- orthorhombic Ti2CoNiSi2 [Pmc21], neutral nickel vacancy, 24-atom host supercell, chemical potentials taken from the elemental phases: mBEEF (remark: doubtful: it includes the strain energy of another functional's geometry) formation energy 2.7 eV
- trigonal TiMo3Ga2C2 [P3m1], neutral gallium on the molybdenum site (site 3 of 3), 32-atom host supercell, chemical potentials taken from the elemental phases: mBEEF (remark: doubtful: it includes the strain energy of another functional's geometry) formation energy 2.3 eV
- Rb2Te5 [C2/m], neutral Te vacancy (3-fold site), 28-atom cell, Rb-rich: rev-vdW-DF2 formation energy -0.2 eV
- tetragonal Co4Ni3Ag [P-4m2], neutral nickel vacancy (next to 4 Ag, 4 Co and 4 Ni), 32-atom host supercell, chemical potentials taken from the elemental phases: SevenNet-l3i5 (machine-learned potential) formation energy 0.3 eV
- tetragonal CaYPd5Si2 [P4/mmm], neutral silicon vacancy, 36-atom host supercell, chemical potentials taken from the elemental phases: DFT-PBEsol formation energy 2.5 eV
- Nb2Cr3Al [R-3m], neutral Al-on-Nb antisite, 24-atom cell, from the pure elements: DFT-PBEsol formation energy 0.8 eV
- ScZrSi [P-62m], neutral Sc-on-Si antisite (next to 6 Sc and 3 Zr), 27-atom cell, from the pure elements: OFR2 (remark: doubtful: it includes the strain energy of another functional's geometry) formation energy 3.6 eV
- trigonal GaAlAs2 [P3m1], neutral gallium vacancy (site 1 of 3), 48-atom host supercell, chemical potentials taken from the elemental phases: DFT-PBEsol (remark: doubtful) formation energy 3.2 eV
- GaAl5As5Sb [P3m1], neutral As-on-Al antisite (site 1 of 5), 48-atom cell, from the pure elements: DFT-r2SCAN formation energy 2.5 eV
- SrCaCu2P2 [P-3m1], neutral Cu vacancy, 24-atom cell, from the pure elements: DFT-PBEsol formation energy 0.7 eV
- tetragonal SrZn3Ga [I4mm], neutral zinc interstitial, 25-atom host supercell, chemical potentials taken from the elemental phases: WC (remark: doubtful: it includes the strain energy of another functional's geometry) formation energy 1.1 eV
- rhombohedral Ba3Cu3Si2 [R-3m], neutral silicon vacancy, 32-atom host supercell, chemical potentials taken from the elemental phases: DFT-HSE06 (remark: doubtful: it includes the strain energy of another functional's geometry) formation energy 2.5 eV
- orthorhombic V5Au [Cmmm], neutral vanadium on the gold site, 24-atom host supercell, Au-rich regime: DFT-PBEsol formation energy 0.0 eV
- SnGe14C [P3m1], neutral C interstitial, 48-atom cell, from the pure elements: PET-OMAD-S (machine-learned potential) formation energy 0.4 eV
- tetragonal FeCoPdNi [P4mm], neutral cobalt on the palladium site, 32-atom host supercell, chemical potentials taken from the elemental phases: PET-OMat-S (machine-learned potential) formation energy 0.0 eV
- hexagonal CaYPd6 [P-6m2], neutral calcium on the yttrium site, 48-atom host supercell, chemical potentials taken from the elemental phases: DFT-HSE06 (remark: doubtful: it includes the strain energy of another functional's geometry) formation energy 1.7 eV
- Ti4C3O [Cmmm], neutral Ti vacancy (next to 4 C and 2 O), 32-atom cell, from the pure elements: DFT-r2SCAN formation energy 5.0 eV
- cubic ZrIrCuAl [F-43m], neutral zirconium vacancy, 32-atom host supercell, chemical potentials taken from the elemental phases: BEEF-vdW (remark: doubtful: it includes the strain energy of another functional's geometry) formation energy 0.9 eV
- orthorhombic Nb14WRh [Cmmm], neutral tungsten on the niobium site (site 4 of 6), 32-atom host supercell, chemical potentials taken from the elemental phases: DFT-HSE06 (remark: doubtful: it includes the strain energy of another functional's geometry) formation energy 0.3 eV
- orthorhombic Mo3ReS6Se2 [Pmm2], neutral sulfur on the selenium site, 24-atom host supercell, chemical potentials taken from the elemental phases: r2SCAN+D3(BJ) (remark: doubtful: the cells may differ in a second way, such as a distortion that only some of them made, so their differences needn't come from the stated change) formation energy -0.6 eV
- orthorhombic Ca4Cu3Al [Pmm2], neutral calcium vacancy (next to 7 Cu), 32-atom host supercell, chemical potentials taken from the elemental phases: r2SCAN+D3(BJ)-ATM formation energy 2.1 eV
- hexagonal Mn3Fe3Ge2 [P-6m2], neutral manganese on the iron site, 24-atom host supercell, chemical potentials taken from the elemental phases: DFT-HSE06 (remark: doubtful: it includes the strain energy of another functional's geometry) formation energy 0.2 eV
- monoclinic LaYTl2S4 [P2/m], neutral lanthanum on the thallium site (site 1 of 2), 32-atom host supercell, chemical potentials taken from the elemental phases: DFT-r2SCAN formation energy -1.1 eV
- rhombohedral CaLaFe2O6 [R32], neutral lanthanum on the calcium site, 40-atom host supercell, chemical potentials taken from the elemental phases: BEEF-vdW (remark: doubtful: it includes the strain energy of another functional's geometry) formation energy -1.9 eV